Calculated properties

| Formula | Space group | Case | Theory | Result | measured |
|---|---|---|---|---|---|
| RbDyZnTe₃ | #63 | - | DFT-r2SCAN | volume 34.9 Å³/atom | - |
| CuRhSnS₄ | #74 | - | DFT-HSE06 | calculated E_g 1.69 eV | - |
| AuCu3-type YTl3 | Pm-3m | (110) surface | DFT-r2SCAN | WF 3.80 eV | - |
| W₃MnB₄ | #25 | (001) face | RPBE | DFT (RPBE) adsorption energy for H* -0.306 eV; DFT-RPBE CO adsorption energy -1.50 eV; ΔE_H* − ΔE_CO* from RPBE 1.19 eV | - |
| BaMnF₄ | #36 | (061) face | r2SCAN+U | surface energy per unit area 0.52 J/m^2 | - |
| NaMgF₃ | #63 | - | r2SCAN+rVV10 | crystallographic density D_x 3.22 g/cc; E_compound − E_competing phases 26 meV/atom; crystal binding energy relative to isolated atoms 4.64 eV atom⁻¹ | NaMgF3 (neighborite, Pnma): density 3.03 g/cm³ (measured specific gravity) |
| NaUF₆ | #225 | (100) face | the study of adsorption in HSE06+D4 (starting from r2SCAN+rVV10's structures) | CO adsorption energy (HSE06+D4) -0.21 eV | - |
| CaNi₃ | #166 | - | DFT-r2SCAN | B_0 116 GPa | - |